formula & symmetry & system & functional & remark & result \\
\hline
monoclinic Ca$_2$Pd$_3$O$_8$ & C2/m & temperature: 300, mass of: Ca, mass: 112.4 & Boltzmann equation in r²SCAN+U, with Ca's mass set to 112.4 & - & average lattice thermal conductivity at 300 K (BTE, r2SCAN+U) with the atomic mass of one element changed 13.69 W m⁻¹ K⁻¹; maximum directional κ$_{lat}$ at T = 300 K from the phonon BTE with r²SCAN+U force constants and an artificial mass for one element 15.39 W m⁻¹ K⁻¹; r2SCAN+U BTE phonon thermal conductivity κ$_{ph}$ in the direction of poorest heat conduction at 300 K, with one element's atomic mass changed 10.51 W m⁻¹ K⁻¹; r²SCAN+U Boltzmann-transport phonon thermal conductivity anisotropy factor (maximum/minimum) at 300 K with one element's atomic mass altered 1.47; mean lattice thermal conductivity κ$_l$ at 300 K with all elements monoisotopic and one assigned a different mass (Boltzmann transport, r2SCAN with a Hubbard U) 14.04 W m⁻¹ K⁻¹; mean relative phonon linewidth at 300 K (BTE, r2SCAN+U, one element's mass changed) 0.72 % \\
tetragonal Ga$_2$VO$_4$ & P4$_1$22 & temperature: 300, mass of: V, mass: 146.0 & Boltzmann equation in r²SCAN+U, with V's mass set to 146 & without scattering by spins & average lattice thermal conductivity at 300 K (BTE, r2SCAN+U) with the atomic mass of one element changed 26.97 W m⁻¹ K⁻¹; maximum directional κ$_{lat}$ at T = 300 K from the phonon BTE with r²SCAN+U force constants and an artificial mass for one element 27.22 W m⁻¹ K⁻¹; r2SCAN+U BTE phonon thermal conductivity κ$_{ph}$ in the direction of poorest heat conduction at 300 K, with one element's atomic mass changed 26.85 W m⁻¹ K⁻¹; r²SCAN+U Boltzmann-transport phonon thermal conductivity anisotropy factor (maximum/minimum) at 300 K with one element's atomic mass altered 1.01; mean lattice thermal conductivity κ$_l$ at 300 K with all elements monoisotopic and one assigned a different mass (Boltzmann transport, r2SCAN with a Hubbard U) 27.10 W m⁻¹ K⁻¹; κ$_{lat}$(300 K) along the a axis from the BTE with r2SCAN+U force constants and mass substitution on one element 26.85 W m⁻¹ K⁻¹ \\
tetragonal copper chromite (CuCr$_2$O$_4$) & I4$_1$/amd & temperature: 300, mass of: Cu, mass: 8.0 & Boltzmann equation in r²SCAN+U, with Cu's mass set to 8 & without scattering by spins & average lattice thermal conductivity at 300 K (BTE, r2SCAN+U) with the atomic mass of one element changed 15.87 W m⁻¹ K⁻¹; maximum directional κ$_{lat}$ at T = 300 K from the phonon BTE with r²SCAN+U force constants and an artificial mass for one element 16.73 W m⁻¹ K⁻¹; r2SCAN+U BTE phonon thermal conductivity κ$_{ph}$ in the direction of poorest heat conduction at 300 K, with one element's atomic mass changed 14.16 W m⁻¹ K⁻¹; r²SCAN+U Boltzmann-transport phonon thermal conductivity anisotropy factor (maximum/minimum) at 300 K with one element's atomic mass altered 1.18; mean lattice thermal conductivity κ$_l$ at 300 K with all elements monoisotopic and one assigned a different mass (Boltzmann transport, r2SCAN with a Hubbard U) 15.95 W m⁻¹ K⁻¹; κ$_{lat}$(300 K) along the a axis from the BTE with r2SCAN+U force constants and mass substitution on one element 16.73 W m⁻¹ K⁻¹ \\
cubic GdCu$_6$O$_8$Cl & Fm-3m & temperature: 300, mass of: Cl, mass: 1.0 & Boltzmann equation in r²SCAN+U, with Cl's mass set to 1 & without scattering by electrons or spins; metallic, and in good metals electrons carry most of the heat; the lattice part leaves out scattering by electrons, so may be too high & average lattice thermal conductivity at 300 K (BTE, r2SCAN+U) with the atomic mass of one element changed 11.22 W m⁻¹ K⁻¹; maximum directional κ$_{lat}$ at T = 300 K from the phonon BTE with r²SCAN+U force constants and an artificial mass for one element 11.22 W m⁻¹ K⁻¹; r2SCAN+U BTE phonon thermal conductivity κ$_{ph}$ in the direction of poorest heat conduction at 300 K, with one element's atomic mass changed 11.22 W m⁻¹ K⁻¹; r²SCAN+U Boltzmann-transport phonon thermal conductivity anisotropy factor (maximum/minimum) at 300 K with one element's atomic mass altered 1.00; mean lattice thermal conductivity κ$_l$ at 300 K with all elements monoisotopic and one assigned a different mass (Boltzmann transport, r2SCAN with a Hubbard U) 11.36 W m⁻¹ K⁻¹; κ$_{lat}$(300 K) along the a axis from the BTE with r2SCAN+U force constants and mass substitution on one element 11.22 W m⁻¹ K⁻¹ \\
chromium vanadate-III & - & temperature: 300, grain: 50, mass of: V, mass: 31.0 & Boltzmann equation in r²SCAN+U, with V's mass set to 31 & without scattering by spins & average lattice thermal conductivity at 300 K (BTE, r2SCAN+U) with the atomic mass of one element changed 29.35 W m⁻¹ K⁻¹; maximum directional κ$_{lat}$ at T = 300 K from the phonon BTE with r²SCAN+U force constants and an artificial mass for one element 30.88 W m⁻¹ K⁻¹; r2SCAN+U BTE phonon thermal conductivity κ$_{ph}$ in the direction of poorest heat conduction at 300 K, with one element's atomic mass changed 27.07 W m⁻¹ K⁻¹; r²SCAN+U Boltzmann-transport phonon thermal conductivity anisotropy factor (maximum/minimum) at 300 K with one element's atomic mass altered 1.14; mean lattice thermal conductivity κ$_l$ at 300 K with all elements monoisotopic and one assigned a different mass (Boltzmann transport, r2SCAN with a Hubbard U) 29.57 W m⁻¹ K⁻¹; κ$_{lat}$(300 K) along the a axis from the BTE with r2SCAN+U force constants and mass substitution on one element 30.12 W m⁻¹ K⁻¹ \\
cubic barium nickel tungstate (Ba$_2$NiWO$_6$) & Fm-3m & temperature: 300, grain: 20, mass of: Ba, mass: 40.0 & Boltzmann equation in r²SCAN+U, with Ba's mass set to 40 & without scattering by spins & average lattice thermal conductivity at 300 K (BTE, r2SCAN+U) with the atomic mass of one element changed 7.37 W m⁻¹ K⁻¹; maximum directional κ$_{lat}$ at T = 300 K from the phonon BTE with r²SCAN+U force constants and an artificial mass for one element 7.37 W m⁻¹ K⁻¹; r2SCAN+U BTE phonon thermal conductivity κ$_{ph}$ in the direction of poorest heat conduction at 300 K, with one element's atomic mass changed 7.37 W m⁻¹ K⁻¹; r²SCAN+U Boltzmann-transport phonon thermal conductivity anisotropy factor (maximum/minimum) at 300 K with one element's atomic mass altered 1.00; mean lattice thermal conductivity κ$_l$ at 300 K with all elements monoisotopic and one assigned a different mass (Boltzmann transport, r2SCAN with a Hubbard U) 7.44 W m⁻¹ K⁻¹; κ$_{lat}$(300 K) along the a axis from the BTE with r2SCAN+U force constants and mass substitution on one element 7.37 W m⁻¹ K⁻¹ \\